DFT results

## Pt2Ag3Au (P-3m1)
DFT-r2SCAN results
computed band gap: 0.00 eV

## Y5GaTe5 (C2/m)
DFT-HSE06 results
computed band gap: 0.00 eV